Calculated properties

* added argon atom in amorphous TaN, in one cell, at the highest saddle of the easiest endless path, with nearby atoms Ta 2.41, Ta 2.43, N 2.45, Ta 2.47, N 2.48, N 2.56, Ta 2.57, N 2.60 Å away: r2SCAN meta-GGA (remark: a learned potential made the glass) Bader charge of Ar -0.15 e, rough partial volume of Ar 20.4 Å³, largest displacement of a host atom (one of N) 2.10 Å
* Ga₂O₃ in non-crystalline form, one Ar atom, at rest in the lowest-energy site of one cell, centered 2.62 Å from the nearest atom of the pristine glass, shortest contact Ar–O 2.85 Å: r2SCAN+rVV10 (remark: a learned potential made the glass) Bader charge of Ar -0.02 e, largest displacement of an atom of the glass 0.23 Å, strain energy of the glass 0.09 eV